{"compound": "lanthanum niobium oxide LaNb4O6", "space_group": "P4/mmm, no. 123", "method": "r2SCAN", "11 component of the elastic stiffness tensor in Voigt notation [GPa]": 460, "12 component of the elastic stiffness tensor in Voigt notation [GPa]": 114, "13 component of the elastic stiffness tensor in Voigt notation [GPa]": 122, "33 component of the elastic stiffness tensor in Voigt notation [GPa]": 336, "44 component of the elastic stiffness tensor in Voigt notation [GPa]": 91.7, "66 component of the elastic stiffness tensor in Voigt notation [GPa]": 108}
{"compound": "zirconium cobalt silicide Zr4CoSi", "space_group": "P4/mcc, no. 124", "method": "r2SCAN", "magnetic moment on the zirconium atom [Bohr magnetons]": 0.08, "magnetic moment on the cobalt atom [Bohr magnetons]": -0.59}
{"compound": "iridium germanide Ir4Ge5", "space_group": "P-4c2, no. 116", "system": "recoil-free γ-ray resonance absorption by iridium-193", "method": "r2SCAN", "mean IS (vs. metallic Ir) [mm/s]": -0.73}
{"compound": "vanadium oxydifluoride", "space_group": "P1, no. 1", "method": "r²SCAN+U", "conduction-band density-of-states effective mass [m_e]": 9.0, "conduction band effective density of states N_c at 300 K [per cm³]": 6.7e+20, "CB1–CB2 separation within the CBM spin channel [eV]": 0.05, "hole effective mass [m_e]": 6.9, "valence-band density-of-states effective mass [m_e]": 8.3, "300 K effective density of valence-band states N_V [per cm³]": 6e+20}